DFT results

Fr2ZnSe2 (Ibam), neutral Se vacancy, 30-atom cell, from the pure elements by PET-MAD-S 1.6+D3(BJ) (machine-learned potential) → energy of formation 3.65 eV
orthorhombic MgScPt$_4$Si$_2$ (Amm2, No. 38), neutral Si monovacancy (V$_{\mathrm{Si}}$) (6-fold site), 24-atom supercell, referenced to the pure elements by PET-MAD-S 1.6 (machine-learned potential) → energy of formation 2.43 eV
InB4Sb5 (Cm), neutral Li interstitial, 30-atom cell, from the pure elements by HSE06 (remark: doubtful: it includes the strain energy of another functional's geometry) → energy of formation 0.61 eV
hexagonal HfIr$_6$Si$_4$ (P$\bar{6}$m2, No. 187), neutral Ir monovacancy (V$_{\mathrm{Ir}}$) (11-fold site), 33-atom supercell, referenced to the pure elements by HSE06 (remark: doubtful: it includes the strain energy of another functional's geometry) → energy of formation 1.65 eV
MnFe6CoB4 (Cmm2), neutral Mn-on-B antisite (next to 2 B, 2 Co, 4 Fe and 2 Mn), 36-atom cell, from the pure elements by r2SCAN+rVV10 (remark: doubtful: it includes the strain energy of another functional's geometry) → energy of formation 2.89 eV
orthorhombic MgPt$_3$ (Cmmm, No. 65), neutral Mg-on-Pt antisite defect (Mg$_{\mathrm{Pt}}$) (next to 2 Mg and 10 Pt), Pt-rich limit, 32-atom supercell by HSE06 (remark: doubtful: it includes the strain energy of another functional's geometry) → energy of formation 1.06 eV
orthorhombic Au$_4$Ag$_3$Bi (Pmma, No. 51), neutral Au-on-Ag antisite defect (Au$_{\mathrm{Ag}}$) (site 3 of 3), 32-atom supercell, referenced to the pure elements by PBEsol (remark: doubtful: the cell, or its vacuum, may be too small for this result) → energy of formation 0.04 eV
BaSc2Se4O12 (P-1), neutral Sc interstitial, 38-atom cell, from the pure elements by PBEsol → energy of formation -2.66 eV
monoclinic MgZnSn$_3$O$_8$ (Cm, No. 8), neutral Zn-on-Sn antisite defect (Zn$_{\mathrm{Sn}}$) (site 2 of 2), 26-atom supercell, referenced to the pure elements by HSE06 (remark: doubtful: it includes the strain energy of another functional's geometry) → energy of formation 5.22 eV
MnCu4ZnAl2 (P4/mmm), neutral Al-on-Mn antisite, 32-atom cell, from the pure elements by PBEsol → energy of formation -0.31 eV
triclinic SrAs$_2$S$_4$ (P1, No. 1), neutral S monovacancy (V$_{\mathrm{S}}$) (site 3 of 4), 35-atom supercell, referenced to the pure elements by MACE-MPA-0 (machine-learned potential) → energy of formation 0.70 eV
tetragonal La$_2$InSi$_2$ (P4/mbm, No. 127), neutral La-on-In antisite defect (La$_{\mathrm{In}}$), 30-atom supercell, referenced to the pure elements by rMS-RPBEl (remark: doubtful: it includes the strain energy of another functional's geometry) → energy of formation 0.22 eV
monoclinic ZnTiNb$_2$O$_8$ (P2, No. 3), neutral interstitial Ti (Ti$_{\mathrm{i}}$), 24-atom supercell, referenced to the pure elements by MACE-MPA-0 (machine-learned potential) → energy of formation -1.46 eV
tetragonal ZrTiPd$_{14}$ (P4/mmm, No. 123), neutral Pd monovacancy (V$_{\mathrm{Pd}}$) (site 2 of 5), 32-atom supercell, referenced to the pure elements by SevenNet-l3i5 (machine-learned potential) → energy of formation 0.78 eV
NpNi2Si2 (I4/mmm), neutral Ni vacancy, 40-atom cell, from the pure elements by LDA (remark: doubtful: it includes the strain energy of another functional's geometry) → energy of formation 1.75 eV
orthorhombic calcium titanate (Imma, No. 74), neutral O monovacancy (V$_{\mathrm{O}}$) (3-fold site), 40-atom supercell, referenced to the pure elements by r2SCAN+D3(BJ)-ATM → energy of formation 5.95 eV
rhombohedral Y$_8$P$_3$Se$_4$S (R$\bar{3}$m, No. 166), neutral interstitial Se (Se$_{\mathrm{i}}$), 32-atom supercell, referenced to the pure elements by optB88-vdW (remark: doubtful: it includes the strain energy of another functional's geometry) → energy of formation 2.49 eV
monoclinic La$_4$SnSbSe$_2$ (P2/m, No. 10), neutral La monovacancy (V$_{\mathrm{La}}$) (next to 1 Sb, 3 Se and 2 Sn), 32-atom supercell, referenced to the pure elements by r2SCAN+D3(BJ)+SOC (remark: doubtful: it includes the strain energy of another functional's geometry) → energy of formation 4.16 eV
tetragonal Sr$_8$AsP$_5$ (I$\bar{4}$, No. 82), neutral P monovacancy (V$_{\mathrm{P}}$) (site 2 of 2), 28-atom supercell, referenced to the pure elements by r2SCAN+SOC (remark: doubtful: it includes the strain energy of another functional's geometry) → energy of formation 0.16 eV
orthorhombic YGa$_4$Al (Pmma, No. 51), neutral Ga monovacancy (V$_{\mathrm{Ga}}$) (next to 4 Al, 6 Ga and 2 Y), 48-atom supercell, referenced to the pure elements by HSE06 (remark: doubtful: it includes the strain energy of another functional's geometry) → energy of formation 0.33 eV
orthorhombic Cd$_6$Se$_5$Te (Pmm2, No. 25), neutral interstitial Te (Te$_{\mathrm{i}}$), 24-atom supercell, referenced to the pure elements by r2SCAN → energy of formation 2.05 eV
triclinic Fe$_2$Ir$_5$Rh$_5$ (P$\bar{1}$, No. 2), neutral Ir monovacancy (V$_{\mathrm{Ir}}$) (next to 3 Fe, 3 Ir and 6 Rh), 36-atom supercell, referenced to the pure elements by r2SCAN (remark: not the ground state; doubtful: it includes the strain energy of another functional's geometry) → energy of formation 1.40 eV
tetragonal Ba$_2$Mg$_4$Sn$_3$Ge (P$\bar{4}$m2, No. 115), neutral interstitial Sn (Sn$_{\mathrm{i}}$), 30-atom supercell, referenced to the pure elements by HSE06 (remark: doubtful: it includes the strain energy of another functional's geometry) → energy of formation 1.70 eV
rhombohedral Pt$_7$Ag$_6$ (R$\bar{3}$m, No. 166), neutral Ag monovacancy (V$_{\mathrm{Ag}}$) (16-fold site), Ag-rich limit, 52-atom supercell by vdW-DF-cx (remark: doubtful: it includes the strain energy of another functional's geometry) → energy of formation 1.58 eV
rhombohedral In$_2$Ga$_2$STe$_3$ (R3m, No. 160), neutral Te monovacancy (V$_{\mathrm{Te}}$) (next to 6 In), 32-atom supercell, referenced to the pure elements by r2SCAN (remark: doubtful) → energy of formation 1.58 eV
monoclinic FeSeS (P2$_1$/c, No. 14), neutral Fe monovacancy (V$_{\mathrm{Fe}}$), 24-atom supercell, referenced to the pure elements by SCAN (remark: doubtful: it includes the strain energy of another functional's geometry) → energy of formation 2.75 eV
rhombohedral Zn$_8$STe$_7$ (R3m, No. 160), neutral Te monovacancy (V$_{\mathrm{Te}}$) (site 5 of 7), 48-atom supercell, referenced to the pure elements by r2SCAN+D3(BJ)-ATM (remark: doubtful: it includes the strain energy of another functional's geometry) → energy of formation 3.87 eV
orthorhombic RbAgZnS$_2$ (Cmme, No. 67), neutral S-on-Ag antisite defect (S$_{\mathrm{Ag}}$), 40-atom supercell, referenced to the pure elements by PET-OMat-S (machine-learned potential) → energy of formation 0.97 eV
Zr4NiCu (I422), neutral Zr-on-Ni antisite, 24-atom cell, from the pure elements by r2SCAN → energy of formation 1.90 eV
hexagonal niobium diboride, neutral H interstitial defect (H$_{\mathrm{i}}$), Nb-rich limit, 24-atom supercell by optB88-vdW (remark: doubtful: it includes the strain energy of another functional's geometry) → energy of formation 2.43 eV
Li₂RbSbSe₄ (I4̄2m), neutral interstitial Kr (Krᵢ), 64-atom cell, from the pure elements by HSE06 (remark: doubtful: it includes the strain energy of another functional's geometry) → energy of formation 1.53 eV
tetragonal SrRu$_2$GeP (I4mm, No. 107), neutral interstitial Ge (Ge$_{\mathrm{i}}$), 25-atom supercell, referenced to the pure elements by optB88-vdW (remark: doubtful: it includes the strain energy of another functional's geometry) → energy of formation 3.48 eV